Computed values

the reaction MoCl* + H* → Mo* + HCl* on Mo(111)
functional: RPBE//rev-vdW-DF2
remark: freeing the products takes more than this barrier; the saddle is mainly another motion than the bond's breaking; a reactant or product has no intact minimum
activation barrier from the separately adsorbed reactants: 2.49 eV

surface reaction CH3C(C)C(C)CH3* + O* ⟶ CH3C(C)C(C)CH2* + OH* on the Ru(0001) slab
functional: optB88-vdW//rev-vdW-DF2
remark: the same calculation in rev-vdW-DF2 missed its lab check
activation barrier from the separately adsorbed reactants: 1.52 eV